Calculated properties

Q: What does HISS give for Cl occupying the oxygen site in amorphous 1:2:1 In-Ga-Zn oxide (average over sites) (remark: a learned potential made the glass; not checked against measurements; the sites that gave a value needn't be typical)?
A: The energy of reaction of ½Cl2 with the oxygen vacancy of charge 0 to give a filled site of charge +1 (Fermi level at the bottom of the conduction band, negative if energetically favourable) is -1.91 eV and the energy of reaction of ½Cl2 with the oxygen vacancy of charge +2 to give a filled site of charge +1 (Fermi level at the bottom of the conduction band, negative if energetically favourable) is -3.05 eV.

Task: estimate the rev-vdW-DF2//r2SCAN+rVV10 result for Pt(MeCp)Me3 adsorbed on amorphous Al2O3 with 7.2 OH per nm² (undissociated, 0.90 molecules/nm²) (remark: not checked against measurements; one small patch, and a learned potential made the glass; the surface is metastable, as it has a lower form).
Answer: adsorption energy, negative when adsorption is favourable -0.84 eV

Q: What does rev-vdW-DF2 give for Ti(OMe)4 adsorbed on bare TiN(100) (undissociated, 0.86 molecules/nm²) (remark: the same calculation in r2SCAN+rVV10 missed its lab check; counts from the monomer, though the vapour can be largely dimers)?
A: The adsorption energy, negative when adsorption is favourable is -3.74 eV.

Task: estimate the r2SCAN on HSE06 geometries result for Mg on Si's site next to interstitial H in alpha-quartz SiO2 (P3221) (charge 0, spin 1/2, about C1 symmetry, nucleus: Mg with 4 O at 1.80 to 1.99 Å, part of the defect, 1.89 Å from the atom with the most spin).
Answer: ²⁵Mg nuclear quadrupole coupling constant -20.4 MHz and Voronoi spin population of the atom -0.008 electrons